Calculated properties

tetragonal TlPb4Se5 (space group I4/mmm, No. 139)
functional: r2SCAN meta-GGA
spin polarization of the current (negative for minority spin): 0.00 %
lowest plasma frequency ωp along any direction: 1.19 eV
highest Drude plasma frequency along any direction: 2.82 eV
electron mean free path–resistivity product λρ_0: 54.8 10⁻¹⁶ Ω m²
ρ × λ (best axis): 40.0 10⁻¹⁶ Ω m²
product of bulk resistivity and mean free path along the least favourable axis: 210.6 10⁻¹⁶ Ω m²

orthorhombic CaPd2As (space group Pnma, No. 62)
functional: r2SCAN meta-GGA
spin polarization of the current (negative for minority spin): 0.00 %
lowest plasma frequency ωp along any direction: 1.80 eV
highest Drude plasma frequency along any direction: 3.26 eV
electron mean free path–resistivity product λρ_0: 28.2 10⁻¹⁶ Ω m²
ρ × λ (best axis): 18.7 10⁻¹⁶ Ω m²
product of bulk resistivity and mean free path along the least favourable axis: 48.9 10⁻¹⁶ Ω m²

cubic WRh2Zn (space group Fm-3m, No. 225)
functional: r2SCAN meta-GGA
spin polarization of the current (negative for minority spin): 4 %
lowest plasma frequency ωp along any direction: 3.79 eV
highest Drude plasma frequency along any direction: 3.79 eV
electron mean free path–resistivity product λρ_0: 10.1 10⁻¹⁶ Ω m²
ρ × λ (best axis): 10.1 10⁻¹⁶ Ω m²
product of bulk resistivity and mean free path along the least favourable axis: 10.1 10⁻¹⁶ Ω m²

rhombohedral Li2Si (space group R-3m, No. 166)
functional: r2SCAN meta-GGA
spin polarization of the current (negative for minority spin): 0.00 %
lowest plasma frequency ωp along any direction: 2.43 eV
highest Drude plasma frequency along any direction: 4.78 eV
electron mean free path–resistivity product λρ_0: 23.1 10⁻¹⁶ Ω m²
ρ × λ (best axis): 17.5 10⁻¹⁶ Ω m²
product of bulk resistivity and mean free path along the least favourable axis: 65.8 10⁻¹⁶ Ω m²

rhombohedral InSb2Te4 (space group R-3m, No. 166)
functional: r2SCAN+rVV10
spin polarization of the current (negative for minority spin): 0.00 %
rms electron velocity at the Fermi level: 4.67 10⁵ m/s
lowest plasma frequency ωp along any direction: 2.79 eV
electron mean free path–resistivity product λρ_0: 29.7 10⁻¹⁶ Ω m²
ρ × λ (best axis): 29.4 10⁻¹⁶ Ω m²
product of bulk resistivity and mean free path along the least favourable axis: 30.3 10⁻¹⁶ Ω m²

Au3In (space group Pmmn)
functional: r2SCAN meta-GGA
spin polarization of the current (negative for minority spin): 0.00 %
lowest plasma frequency ωp along any direction: 7.68 eV
highest Drude plasma frequency along any direction: 8.86 eV
electron mean free path–resistivity product λρ_0: 9.8 10⁻¹⁶ Ω m²
ρ × λ (best axis): 8.5 10⁻¹⁶ Ω m²
product of bulk resistivity and mean free path along the least favourable axis: 10.7 10⁻¹⁶ Ω m²

hexagonal Sc4SbS3 (space group P6_3/mmc, No. 194)
functional: r2SCAN meta-GGA
spin polarization of the current (negative for minority spin): 0.00 %
lowest plasma frequency ωp along any direction: 1.63 eV
highest Drude plasma frequency along any direction: 4.04 eV
electron mean free path–resistivity product λρ_0: 17.8 10⁻¹⁶ Ω m²
ρ × λ (best axis): 13.1 10⁻¹⁶ Ω m²
product of bulk resistivity and mean free path along the least favourable axis: 62.3 10⁻¹⁶ Ω m²

monoclinic Th5As4Te (space group C2/m, No. 12)
functional: r2SCAN+rVV10
spin polarization of the current (negative for minority spin): 0.00 %
rms electron velocity at the Fermi level: 5.07 10⁵ m/s
lowest plasma frequency ωp along any direction: 3.68 eV
electron mean free path–resistivity product λρ_0: 17.9 10⁻¹⁶ Ω m²
ρ × λ (best axis): 17.2 10⁻¹⁶ Ω m²
product of bulk resistivity and mean free path along the least favourable axis: 19.0 10⁻¹⁶ Ω m²